Computed values

Task: estimate the r²SCAN result for Ti-alloyed polar Pca2₁ HfO2 with Ti on 18.8% of cation sites (zero external stress, single Hf26Ti6O64 SQS cell, concerted ferroelectric switching by O migration across the cation layers via Pbcm) (remark: the same calculation in r2SCAN+rVV10 missed its lab check; real films switch at far lower fields).
Answer: ideal coercive field from the steepest point of the switching energy profile, forward 14.9 MV/cm and homogeneous-switching coercive field from the path's steepest slope, backward 15.2 MV/cm

Task: estimate the GGA-PBEsol result for ZrO2 (polar orthorhombic Pca2₁) doped with Sc on 6.25% of the cation sublattice and charge-balanced by vacancies on 1.56% of O sites (biaxially strained (-3%) (111) film, single Zr30Sc2O63 SQS, coherent polarization reversal by exchange of the polar and nonpolar spacer layers) (remark: the same calculation in r2SCAN+rVV10 missed its lab check; real films switch at far lower fields).
Answer: ideal coercive field from the steepest point of the switching energy profile, forward 11.4 MV/cm and homogeneous-switching coercive field from the path's steepest slope, backward 8.7 MV/cm

Task: estimate the r²SCAN result for ZrO2 (polar orthorhombic Pca2₁) doped with Gd on 6.25% of the cation sublattice and charge-balanced by vacancies on 1.56% of O sites (-3% biaxially strained (001) film, disorder represented by a single Zr30Gd2O63 SQS, concerted polarization flip via Pbcm as the oxygens pass between cations from one side of their plane to the other) (remark: the same calculation in r2SCAN+rVV10 missed its lab check; real films switch at far lower fields).
Answer: ideal coercive field from the steepest point of the switching energy profile, forward 18.4 MV/cm and homogeneous-switching coercive field from the path's steepest slope, backward 15.4 MV/cm

Task: estimate the r²SCAN result for Hf0.5Zr0.5O2 (polar orthorhombic Pca2₁) doped with Y on 6.25% of the cation sublattice and charge-balanced by vacancies on 1.56% of O sites (σ = 0, Hf15Zr15Y2O63 SQS (one configuration), homogeneous P reversal through P4_2/nmc) (remark: the same calculation in r2SCAN+rVV10 missed its lab check; real films switch at far lower fields).
Answer: ideal coercive field from the steepest point of the switching energy profile, forward 11.3 MV/cm and homogeneous-switching coercive field from the path's steepest slope, backward 8.4 MV/cm

Q: What does r²SCAN give for wurtzite AlN with Sc on 41.7% of the cation sites ((0001) film at +1% biaxial strain, one quasi-random Al28Sc20N48 cell, uniform polarization reversal through the layered hexagonal structure) (remark: the same calculation in r2SCAN+rVV10 missed its lab check; real films switch at far lower fields)?
A: The ideal coercive field from the steepest point of the switching energy profile, forward is 14.6 MV/cm and the homogeneous-switching coercive field from the path's steepest slope, backward is 14.8 MV/cm.

Q: What does LDA give for Hf0.5Zr0.5O2 (polar orthorhombic Pca2₁) doped with La on 6.25% of the cation sublattice and charge-balanced by vacancies on 1.56% of O sites (biaxially strained (-1%) (111) film, single Hf15Zr15La2O63 SQS, coherent polarization reversal by exchange of the polar and nonpolar spacer layers) (remark: the same calculation in r2SCAN+rVV10 missed its lab check; real films switch at far lower fields)?
A: The ideal coercive field from the steepest point of the switching energy profile, forward is 7.5 MV/cm and the homogeneous-switching coercive field from the path's steepest slope, backward is 4.6 MV/cm.

Task: estimate the GGA-PBEsol result for Pca21-phase ZrO2 doped with 3.12% Al and 3.12% Y (cation-site basis) and containing 1.56% compensating O vacancies (O-site basis) (stress-free boundary conditions, one quasirandom Zr30AlYO63 simulation cell, whole-cell polarization switching that swaps polar and spacer layers) (remark: the same calculation in r2SCAN+rVV10 missed its lab check; real films switch at far lower fields).
Answer: ideal coercive field from the steepest point of the switching energy profile, forward 7.2 MV/cm and homogeneous-switching coercive field from the path's steepest slope, backward 4.0 MV/cm

Task: estimate the LDA result for Sn-alloyed polar Pca2₁ HfO2 with Sn on 12.5% of cation sites (zero external stress, single Hf28Sn4O64 SQS cell, concerted ferroelectric switching by O migration across the cation layers via Pbcm) (remark: the same calculation in r2SCAN+rVV10 missed its lab check; real films switch at far lower fields).
Answer: ideal coercive field from the steepest point of the switching energy profile, forward 17.3 MV/cm and homogeneous-switching coercive field from the path's steepest slope, backward 17.3 MV/cm

Task: estimate the GGA-PBEsol result for Ca- and W-codoped o-Hf0.5Zr0.5O2 (Pca2₁), Ca at 6.25% and W at 6.25% of the cation sublattice (zero external stress, single Hf14Zr14Ca2W2O64 SQS cell, concerted ferroelectric switching by O migration across the cation layers via Pbcm) (remark: the same calculation in r2SCAN+rVV10 missed its lab check; real films switch at far lower fields).
Answer: ideal coercive field from the steepest point of the switching energy profile, forward 17.3 MV/cm and homogeneous-switching coercive field from the path's steepest slope, backward 16.8 MV/cm

Q: What does GGA-PBEsol give for polar orthorhombic (Pca21) ZrO2 with Ce on 6.25% of the cation sites ((001) film at -2% biaxial strain, one quasi-random Zr30Ce2O64 cell, uniform polarization reversal with the polar and spacer layers swapping roles) (remark: the same calculation in r2SCAN+rVV10 missed its lab check; real films switch at far lower fields)?
A: The ideal coercive field from the steepest point of the switching energy profile, forward is 8.2 MV/cm and the homogeneous-switching coercive field from the path's steepest slope, backward is 8.2 MV/cm.

Q: What does GGA-PBEsol give for wurtzite GaN alloyed with Zn and Ti at 12.5% and 12.5% of the cation sites, respectively (no applied stress, one quasirandom Ga36Zn6Ti6N48 supercell, single-domain homogeneous reversal by way of the h-BN-type structure) (remark: the same calculation in r2SCAN+rVV10 missed its lab check; real films switch at far lower fields)?
A: The ideal coercive field from the steepest point of the switching energy profile, forward is 26.8 MV/cm and the homogeneous-switching coercive field from the path's steepest slope, backward is 27.7 MV/cm.

Task: estimate the GGA-PBEsol result for Lu- and Ta-codoped o-ZrO2 (Pca2₁), Lu at 3.12% and Ta at 3.12% of the cation sublattice (stress-free boundary conditions, one quasirandom Zr30LuTaO64 simulation cell, whole-cell polarization switching that swaps polar and spacer layers) (remark: the same calculation in r2SCAN+rVV10 missed its lab check; another path to the same state is lower; real films switch at far lower fields).
Answer: ideal coercive field from the steepest point of the switching energy profile, forward 15.2 MV/cm and homogeneous-switching coercive field from the path's steepest slope, backward 15.3 MV/cm

Q: What does r²SCAN give for ZrO2 (polar orthorhombic Pca2₁) doped with Al on 6.25% of the cation sublattice and charge-balanced by vacancies on 1.56% of O sites (-3% biaxially strained (001) film, disorder represented by a single Zr30Al2O63 SQS, concerted polarization flip via Pbcm as the oxygens pass between cations from one side of their plane to the other) (remark: the same calculation in r2SCAN+rVV10 missed its lab check; real films switch at far lower fields)?
A: The ideal coercive field from the steepest point of the switching energy profile, forward is 15.3 MV/cm and the homogeneous-switching coercive field from the path's steepest slope, backward is 11.2 MV/cm.

Q: What does r2SCAN+rVV10 give for La- and Ta-codoped o-ZrO2 (Pca2₁), La at 6.25% and Ta at 6.25% of the cation sublattice (zero external stress, single Zr28La2Ta2O64 SQS cell, concerted ferroelectric switching by O migration across the cation layers via Pbcm) (remark: this method missed its lab check; real films switch at far lower fields)?
A: The ideal coercive field from the steepest point of the switching energy profile, forward is 13.5 MV/cm and the homogeneous-switching coercive field from the path's steepest slope, backward is 13.3 MV/cm.

Q: What does GGA-PBEsol give for wurtzite-structure Ga0.75Sc0.25N with 4.17% of its cation sites occupied by In (no applied stress, one quasirandom Ga34Sc12In2N48 supercell, single-domain homogeneous reversal by way of the h-BN-type structure) (remark: the same calculation in r2SCAN+rVV10 missed its lab check; real films switch at far lower fields)?
A: The ideal coercive field from the steepest point of the switching energy profile, forward is 23.4 MV/cm and the homogeneous-switching coercive field from the path's steepest slope, backward is 23.4 MV/cm.

Q: What does LDA give for polar orthorhombic (Pca21) HfO2 with Sn on 3.12% of the cation sites (stress-free, one quasi-random Hf31SnO64 cell, uniform polarization reversal through the tetragonal structure) (remark: the same calculation in r2SCAN+rVV10 missed its lab check; real films switch at far lower fields)?
A: The ideal coercive field from the steepest point of the switching energy profile, forward is 19.0 MV/cm and the homogeneous-switching coercive field from the path's steepest slope, backward is 19.1 MV/cm.

Q: What does r2SCAN+rVV10 give for In- and Nb-codoped o-ZrO2 (Pca2₁), In at 12.5% and Nb at 12.5% of the cation sublattice (stress-free boundary conditions, one quasirandom Zr24In4Nb4O64 simulation cell, whole-cell polarization switching that swaps polar and spacer layers) (remark: this method missed its lab check; real films switch at far lower fields)?
A: The ideal coercive field from the steepest point of the switching energy profile, forward is 8.3 MV/cm and the homogeneous-switching coercive field from the path's steepest slope, backward is 8.7 MV/cm.

Q: What does LDA give for Sc- and Ta-codoped o-HfO2 (Pca2₁), Sc at 3.12% and Ta at 3.12% of the cation sublattice (stress-free boundary conditions, one quasirandom Hf30ScTaO64 simulation cell, whole-cell polarization switching that swaps polar and spacer layers) (remark: the same calculation in r2SCAN+rVV10 missed its lab check; real films switch at far lower fields)?
A: The ideal coercive field from the steepest point of the switching energy profile, forward is 20.9 MV/cm and the homogeneous-switching coercive field from the path's steepest slope, backward is 20.9 MV/cm.

Task: estimate the GGA-PBEsol result for polar orthorhombic (Pca21) ZrO2 with Ce on 12.5% of the cation sites, with the dopants clustered on neighbouring sites (stress-free, Zr28Ce4O64 cell, uniform polarization reversal with oxygen crossing the cation planes, through Pbcm) (remark: the same calculation in r2SCAN+rVV10 missed its lab check; real films switch at far lower fields).
Answer: ideal coercive field from the steepest point of the switching energy profile, forward 14.0 MV/cm and homogeneous-switching coercive field from the path's steepest slope, backward 14.0 MV/cm

Q: What does GGA-PBEsol give for Pca21-phase HfO2 doped with 6.25% Y and 6.25% Sc (cation-site basis) and containing 3.12% compensating O vacancies (O-site basis) (σ = 0, Hf28Y2Sc2O62 SQS (one configuration), homogeneous P reversal through P4_2/nmc) (remark: the same calculation in r2SCAN+rVV10 missed its lab check; real films switch at far lower fields)?
A: The ideal coercive field from the steepest point of the switching energy profile, forward is 9.5 MV/cm and the homogeneous-switching coercive field from the path's steepest slope, backward is 7.3 MV/cm.

Task: estimate the LDA result for polar orthorhombic (Pca21) HfO2 with Zr on 75% of the cation sites, with the dopants filling adjacent cation planes in turn, normal to the polar phase's c axis (stress-free, Zr24Hf8O64 cell, uniform polarization reversal with oxygen crossing the cation planes, through Pbcm) (remark: the same calculation in r2SCAN+rVV10 missed its lab check; real films switch at far lower fields).
Answer: ideal coercive field from the steepest point of the switching energy profile, forward 15.3 MV/cm and homogeneous-switching coercive field from the path's steepest slope, backward 15.2 MV/cm

Task: estimate the r²SCAN result for Hf0.5Zr0.5O2 (polar orthorhombic Pca2₁) doped with Ca on 3.12% of the cation sublattice and charge-balanced by vacancies on 1.56% of O sites (+1% biaxially strained (001) film, disorder represented by a single Zr16Hf15CaO63 SQS, concerted polarization flip via Pbcm as the oxygens pass between cations from one side of their plane to the other) (remark: the same calculation in r2SCAN+rVV10 missed its lab check; real films switch at far lower fields).
Answer: ideal coercive field from the steepest point of the switching energy profile, forward 17.5 MV/cm and homogeneous-switching coercive field from the path's steepest slope, backward 17.4 MV/cm

Task: estimate the GGA-PBEsol result for wurtzite-structure Ga0.75Sc0.25N with 16.7% of its cation sites occupied by Y (no applied stress, one quasirandom Ga28Sc12Y8N48 supercell, single-domain homogeneous reversal by way of the h-BN-type structure) (remark: the same calculation in r2SCAN+rVV10 missed its lab check; real films switch at far lower fields).
Answer: ideal coercive field from the steepest point of the switching energy profile, forward 13.8 MV/cm and homogeneous-switching coercive field from the path's steepest slope, backward 14.8 MV/cm

Q: What does r2SCAN+rVV10 give for V/N co-substituted polar orthorhombic HfO2, V at 6.25% of the cation sublattice and N at 3.12% of the anion sublattice (stress-free boundary conditions, one quasirandom Hf30V2O62N2 simulation cell, whole-cell polarization switching that swaps polar and spacer layers) (remark: this method missed its lab check; real films switch at far lower fields)?
A: The ideal coercive field from the steepest point of the switching energy profile, forward is 11.5 MV/cm and the homogeneous-switching coercive field from the path's steepest slope, backward is 9.8 MV/cm.